Computed values

- tetragonal GeHf2O8Sn (space group I-4m2), [110]–[001] shear strain: +1.5%: vdW-DF2 (remark: doubtful) hole mass (harmonic mean over directions) 1.630 m_e
- rhombohedral F2NiPt (space group R-3m): r2SCAN+rVV10 volume 14.1 Å³/atom